{"compound": "BaSr2Ga4", "space_group": "Immm", "system": "(013) surface, ending in Sr over Ga", "method": "DFT-r2SCAN", "tensile surface stress averaged over directions [N/m]": 0.5}
{"compound": "Ca2Au3GaAl4", "space_group": "P-4m2", "system": "(112) surface, ending in AuAl over Ca2AuGaAl2", "method": "DFT-r2SCAN", "tensile surface stress averaged over directions [N/m]": 1.4}
{"compound": "dysprosium molybdenum boride (DyMoB4)", "space_group": "Pbam", "system": "(1 0 0) surface, terminated by B (out of DyMoB), with B, DyMoB (out of DyMoB2) and B beneath", "method": "DFT-r2SCAN", "remark": "4f levels left out", "tensile surface stress averaged over directions [N/m]": 0.8}
{"compound": "intermetallic PdAl", "space_group": "P213", "system": "(1 1 0) surface, Al-terminated, with PdAl beneath", "method": "DFT-r2SCAN", "tensile surface stress averaged over directions [N/m]": 1.4}
{"compound": "gadolinium molybdenum oxide (GdMoO4)", "space_group": "I41/amd", "system": "(1 1 0) surface, terminated by a half layer of O, with a half layer of GdMo, a half layer of O and 2 O beneath", "method": "r²SCAN+U", "tensile surface stress averaged over directions [N/m]": 1.8}
{"compound": "indium chromium fluoride (In3CrF6)", "space_group": "R-3", "system": "(01-12) surface, In-terminated, with F beneath", "method": "r²SCAN+U", "tensile surface stress averaged over directions [N/m]": 0.3}
{"compound": "La6N3SeS2", "space_group": "C2/m", "system": "(001) surface, ending in half a plane of N over La and S", "method": "DFT-r2SCAN", "tensile surface stress averaged over directions [N/m]": -0.7}
{"compound": "niobium indium antimonide (Nb6InSb)", "space_group": "Pm-3", "system": "(2 1 1) surface, terminated by 2 Nb, with Nb2InSb beneath", "method": "DFT-r2SCAN", "tensile surface stress averaged over directions [N/m]": 1.5}
{"compound": "magnesium niobium sulfide (MgNb2S4)", "space_group": "Pnnm", "system": "(1 3 0) surface, S-terminated, with S and 2 Nb beneath", "method": "DFT-r2SCAN", "tensile surface stress averaged over directions [N/m]": 1.7}
{"compound": "L12 Fe3Al", "space_group": "Pm-3m", "system": "(1 1 1) surface, Fe3Al-terminated, with Fe3Al beneath", "method": "DFT-r2SCAN", "tensile surface stress averaged over directions [N/m]": 1.7}
{"compound": "Ta2NbO7F", "space_group": "Cmmm", "system": "(110) surface, ending in half a plane of F over O", "method": "DFT-r2SCAN", "tensile surface stress averaged over directions [N/m]": 1.2}
{"compound": "B19 WIr", "system": "(0 0 1) surface, Ir-terminated, with W beneath", "method": "DFT-r2SCAN", "tensile surface stress averaged over directions [N/m]": 3.7}
{"compound": "intermetallic PtCuSn2", "space_group": "P-3m1", "system": "(0001) surface, terminated by a half layer of Cu, with Sn beneath", "method": "DFT-r2SCAN", "tensile surface stress averaged over directions [N/m]": 1.3}
{"compound": "LaZnSbS", "space_group": "R-3m", "system": "(0001) surface, Zn-terminated, with Sb beneath", "method": "r²SCAN+rVV10", "tensile surface stress averaged over directions [N/m]": 0.3}
{"compound": "barium nickel germanide (BaNi2Ge2)", "space_group": "Pnma", "system": "(1 0 0) surface, terminated by 2 Ge, with BaNi2 beneath", "method": "DFT-r2SCAN", "tensile surface stress averaged over directions [N/m]": 1.0}
{"compound": "strontium silver germanide (SrAg2Ge2)", "space_group": "I4/mmm", "system": "(0 0 1) surface, terminated by a half layer of Ag, with Ge beneath", "method": "DFT-r2SCAN", "tensile surface stress averaged over directions [N/m]": 0.2}